First-principles data

Crystal, Symmetry, Theory, Magnetic moment [μB per atom]
ordered K0.5Na0.5AuO2, C2/m, r2SCAN, 0.00
ordered MgBe4Se3.5S1.5, P-4m2, r²SCAN+rVV10, 0.00
yttrium indium arsenide Y3InAs4, Pm-3m, r2SCAN, 0.00
Pd2Te3, P63/mmc, rev-vdW-DF2, 0.00